[r²SCAN+D3(BJ)-ATM] BaSrAuZn in R3m: formation energy = -0.47 eV/atom
[DD-RSH-CAM] HgMg₂Te₃ in Cc, No. 9: theoretical band gap = 2.21 eV
[HSE06] SiGe in P-4m2, +3% uniaxial strain along [100], other dimensions held: theoretical smallest direct gap = 0.893 eV
[r²SCAN+SOC] AgTiZn₂ in Fm-3m, No. 225, in the ZrAgZn₂ lattice: density of states within about 0.2 eV of the Fermi level = 0.638 states/eV per atom, mean Fermi velocity = 3.359 10⁵ m/s
[PET-OMAD-S (machine-learned potential)] Pt₃Ru₅ in P-6m2, No. 187: volume = 14.0 Å³/atom
[PET-OMAD-S (machine-learned potential)] ordered BaHf₀.₅Ti₀.₅RhSb₂ in C222, No. 21: lowest optical phonon at the zone centre (negative if imaginary) = 41.39 cm⁻¹
[r2SCAN] Cd₂HgSe₆Zn₃ in P3m1, No. 156, in the Cd₂HgZn₃S₆ lattice: mean distance to the nearest neighbour = 2.407 Å, mean distance from the Se site to its 4 nearest neighbours = 2.449 Å
[PBEsol] CdGaNi₂ in P4/mmm, No. 123 (remark: without LO-TO splitting): highest zone-center phonon frequency = 230 cm-1
[PBEsol] NPdScTi₂ in I4/mcm, No. 140: bulk modulus = 174 GPa
[LDA] Ru2AuAl3 in Cmmm: volume = 13.6 Å³/atom
[MACE-MPA-0+D3(BJ) (machine-learned potential)] GeHg₂Te₄ in I-4, No. 82: formation energy = -0.07 eV/atom
[r2SCAN] Al3PSb2 in Imm2, +4.5% biaxial strain in the (001) plane: lattice constant a = 4.386 Å, lattice constant b = 13.17 Å, lattice constant c = 5.665 Å, density = 3.607 g/cm³, mean distance to the nearest neighbour = 2.515 Å, shortest distance from Sb to its first shell of neighbours = 2.679 Å
[r2SCAN] Ga3B2NAs4 in R3m: volume = 16.7 Å³/atom
[rSCAN] CuHfZn₂ in F-43m, No. 216: volume = 14.9 Å³/atom
[PBEsol] AlAs₇Ga₆ in I-4m2, No. 119 (remark: without LO-TO splitting): highest zone-center phonon frequency = 379 cm-1
[PBEsol] PdNiSn4 in P4/mmm: lowest optical phonon at the zone centre (negative if imaginary) = 71.36 cm⁻¹
[r²SCAN+rVV10] LaNiRuSi₂ in I-4m2, No. 119: volume = 16.9 Å³/atom
[BEEF-vdW] B₂Ti₂V in P4/mbm, No. 127: formation energy = -0.63 eV/atom
[HSE06] SnTaTi₂ in P4/mmm, No. 123: density of states within about 0.2 eV of the Fermi level = 0.463 states/eV per atom, mean Fermi velocity = 4.897 10⁵ m/s, shear modulus (Hill average) = 66.51 GPa, Young's modulus (Hill average) = 173.1 GPa, elastic constant C11 = 194.1 GPa, elastic constant C12 = 139.6 GPa
[PBEsol] CaClLiSe in R3m, No. 160 (remark: without LO-TO splitting): highest zone-center phonon frequency = 365 cm-1
[HSE06] CuLiS₂Se₂SnZn in P1, No. 1: formation energy = -0.76 eV/atom
[r2SCAN] MoAs in P-6m2: elastic Debye temperature = 478.5 K
[SG4] Ge₃S₅Se in P3m1, No. 156 (remark: doubtful: it includes the strain energy of another functional's geometry): formation energy = -0.24 eV/atom
[SevenNet-l3i5 (machine-learned potential)] Cs₂O₂S₂W in C2/c, No. 15: shear modulus (Hill average) = 3.00 GPa, Young's modulus (Hill average) = 8.04 GPa, highest zone-centre vibration of the computed cell = 900.0 cm⁻¹, Poisson's ratio (Hill average) = 0.339, longitudinal speed of sound in a polycrystal = 1.786 km/s, transverse speed of sound in a polycrystal = 0.881 km/s
[PBEsol+DMFT] Ti2ZrNi in P4/mmm: largest lasting moment of a d shell in the paramagnet = 0.161 μB, largest instantaneous moment of a d shell = 1.655 μB, mass enhancement of the quasiparticles = 1.218
[SevenNet-l3i5 (machine-learned potential)] SrScZn2Ga2 in P-3m1: formation energy = -0.48 eV/atom
[rev-vdW-DF2] Nb2Pd in Fmmm, +1% biaxial strain in the (100) plane, other dimensions held: density of states within about 0.2 eV of the Fermi level = 0.739 states/eV per atom, mean Fermi velocity = 4.968 10⁵ m/s, energy relative to the unstrained cell = 4.370 meV/atom, mean in-plane stress, positive in tension = 3.900 GPa
[AK13] B₂O₄SSc₂Se in Cm, No. 8: mean electron effective mass = 3.19 m_e
[DD-r²SCANH+SOC] Ca₃Ga₃Ge₂O₁₄Sb in P321, No. 150: theoretical smallest direct gap = 6.860 eV
[LDA] Sc₂Se₂Te in Immm, No. 71 (remark: doubtful: the gap is so narrow that the bands may be inverted): hole mass (harmonic mean over directions) = 0.197 m_e
[PBEsol] Ti2AlC in R3m: formation energy = -0.75 eV/atom
[PET-MAD-S 1.6 (machine-learned potential)] AgIn₅S₈ in P-42m, No. 111 (remark: without LO-TO splitting): highest zone-center phonon frequency = 347 cm-1